Computed values

According to DFT (PBEsol), a 2D form of ordered InSe0.5S0.5 (remark: doubtful) has an EA of 4.36 eV.
At the rigid-ion Morse (force field) level, orthorhombic Ba2SrZr3O9 (Amm2) (remark: doubtful; without LO-TO splitting) shows a highest optical phonon frequency at Γ of 892 cm-1.
At the r2SCAN meta-GGA level, a sheet of BiSbI6 (+1.6% biaxial strain in its plane) shows an EA of 4.03 eV.
According to DFT (PBE), In6PAs4Sb (R3) (+1% uniaxial strain along [1-100], other dimensions held) has a mean NN distance of 2.665 Å, a shortest As–neighbor distance in the first coordination shell of 2.684 Å and a distance from arsenic to the furthest atom in its first coordination sphere of 2.715 Å.
According to r2SCAN meta-GGA, MgHgS2 (R3m) (remark: without LO-TO splitting) has a highest optical phonon frequency at Γ of 333 cm-1.
According to DFT (PBE), cubic Sn3Bi2 (Pn-3m) (remark: doubtful) has a density of states N(E) averaged over approximately EF ± 0.2 eV of 0.305 states/eV per atom.
According to vdW-DF-cx, VTaNbC3 (P3m1) has a density of states N(E) averaged over approximately EF ± 0.4 eV of 0.440 states/eV per atom.
At the DFT (PBEsol) level, SnGeTe2 (Pm) shows a mass density of 6.450 g/cm^3, a mean NN distance of 2.916 Å, a cell length a of 7.577 Å, a cell parameter along the b axis of 4.289 Å, a c of 10.61 Å and a cell angle beta (conventional cell) of 90.50 deg.
At the r2SCAN meta-GGA level, V3Pb (P63/mmc) (+1% biaxial strain in the (0001) plane) shows a density of states N(E) averaged over approximately EF ± 0.2 eV of 1.127 states/eV per atom, an energy relative to the unstrained structure of 1.937 meV/atom and a mean in-plane stress (negative in compression) of 2.160 GPa.
According to r2SCAN meta-GGA, tetragonal CoNi2F6 (P42/mnm) has a magnetic moment of 0.00 Bohr magnetons per atom.
According to DFT (PBEsol), orthorhombic TaP2VO10 (Amm2) has a harmonic average of the effective mass of holes over crystal directions of 1.288 mₑ.
At the HSE06@PBE level, monoclinic In2GaAlN4 (Cm) (+2% (001) biaxial strain, out-of-plane dimension fixed) shows a computed lowest direct band-gap energy E_dir of 1.529 eV.